First-principles data

At the r²SCAN level, a defect pair of Zn replacing Sn and Nb replacing Sn (Zn_Sn–Nb_Sn) in cassiterite (stannic oxide) (net charge -1 e) (remark: such values missed their lab check, which had only other elements) shows a mean initial-state Sn 3d binding energy shift of 4 atoms at 4.5 Å from the defect centre, relative to the pristine crystal of -0.39 eV, a Sn 3d initial-state CLS (binding-energy scale, perfect-crystal reference) of one atom at a distance of 4.7 Å from the defect centre of -0.66 eV and a Sn 3d initial-state CLS (binding-energy scale, perfect-crystal reference) of one atom at a distance of 4.9 Å from the defect centre of -0.24 eV.